Computed values

compound & symmetry & functional & volume [A^3/atom] \\
\hline
Ba$_{2}$Y$_{2}$O$_{5}$ & P4/mmm & TM & 18 \\